Simulation summary

According to optB88-vdW//r²SCAN+rVV10, MoCl5 adsorbed on a full inhibitor layer of (dimethylamino)dimethyl(octyl)silane (bound by SiMe2(nOct)(NMe2) + H* → SiC10H23* + C2H7N; 2.8 per nm²) on amorphous SiO₂ with 4.1 OH/nm² (1.45 nm² cell) (remark: not checked against measurements; one patch of a glass that a learned potential made; the slab has a lower form) has a molecular adsorption energy (negative if bound) of -1.14 eV.
According to r²SCAN+rVV10, the reaction O-H* + HfCpCl3 → O-Hf(C5H5)Cl2* + HCl (HfCpCl3 = trichloro(cyclopentadienyl)hafnium) at a full inhibitor layer of acetylacetone (enol) (bound by Hacac + OH* → C5H7O2* + H2O; 3.3 per nm²) on amorphous HfO2 with 6.7 OH per nm² (1.19 nm² cell) (remark: not checked against measurements; a surface atom is drawn up, over an unknown barrier; one patch of a glass that a learned potential made) has a reaction energy (from the separated reactants to the separated products) of 1.76 eV.